Formula & Symmetry & Theory & DMC atomization energy per atom [eV atom⁻¹] & lab value \\
\hline
orthorhombic magnesium fluoride (MgF$_{2}$) & Pbcn & diffusion Monte Carlo on cohesion (with LDA's fixed nodes) & 5.01 & MgF2 (P42/mnm): cohesive energy 4.91 eV per atom (heats of formation) \\
tetragonal Be$_{2}$TeSe & I-42d & diffusion Monte Carlo on cohesion (with LDA's fixed nodes) & 3.68 & - \\
SiF4 & Pbcn & diffusion Monte Carlo on cohesion (with LDA's fixed nodes) & 5.07 & - \\
alpha-aluminum arsenate & - & diffusion Monte Carlo on cohesion (with LDA's fixed nodes) & 5.23 & - \\